According to r²SCAN+rVV10 with HSE06 band edges, interstitial Rb in Rb3Pr3P4S16 (P-1) (in the growth that favours it most) (remark: further charges may be stable) has a ΔHf (EF = E_VBM + Eg/2) of 0.53 eV.